First-principles data

| compound | system | theory | remark | transition level above valence band of Si0.75Ge0.25 (0/-2) [eV] |
|---|---|---|---|---|
| V_Si near the SiO₂/Si₀.₇₅Ge₀.₂₅(001) interface (Si₀.₇₅Ge₀.₂₅ strain-relaxed) | 3.8 angstroms inside the Si₀.₇₅Ge₀.₂₅ from interface 1, at a site with 1 Ge and 3 Si bonds | HISS | one site in one model; one charge is only metastable; includes a wider rearrangement of the stack; the carrier is trapped on other atoms nearby; its rebonding leaves an atom further out short of a bond; the defect moves or rebonds away from this site; the same calculation in HSE06 missed its lab check | 1.48 |